First-principles data

Compound, System, Method, Remark, "Infrared intensity gained (per cell, as that of one line of the same height) [km/mol]"
Si(001)-2×1 with adsorbed H on all spectator sites, "gain peak (mostly the symmetric Si-H stretch of SiH3 bonded to Si) in the infrared difference spectrum (after less before, reacting groups only, field normal to the surface, 20 cm-1 line width) of the step SiH3Cl(g) → SiH3* + Cl* (at the two atoms of one dimer (bare Si and bare Si)), cell area 2.4 nm²", r²SCAN+rVV10, not checked against measurements; the product may have lower forms, 19
α-cristobalite SiO2(101) with 4.9 single silanols per nm², "gain peak (mostly the O-H stretch of weakly hydrogen-bonded OH bonded to Si) in the infrared difference spectrum (after less before, reacting groups only, field normal to the surface, 20 cm-1 line width) of the step O-SiMe3* + HfCl4 → O-HfCl3* + SiMe3Cl (earlier: SiMe3(NMe2) binds at O-H and loses NMe2 as HNMe2), 1.6 nm² cell", r²SCAN+rVV10, not checked against measurements; the product may have lower forms, 63